First-principles data

r²SCAN predicts that L12 Pt3Pb (wavelength: 633, thickness: 10) has a yellowness b* of 2, a chroma C* of 7, a share of sunlight that a flat surface absorbs of 42 %, a transmittance of daylight through a film 10 nm thick of 7 %, a width of the hyperbolic range of photon energy of 0.00 eV and a contrast of the reflectance between polarisations at 633 nm of 0 points.
PBEsol, for the best-conducting or the mean polarisation gives MgPd5In3Si (magnesium palladium indium silicide) (R3m, No. 160) (wavelength: 800, thickness: 10) (remark: above a zero of ε1 at 2.47 eV that is too damped to count) an energy of the lowest plasmon for the best-conducting or the mean polarisation of 12.03 eV.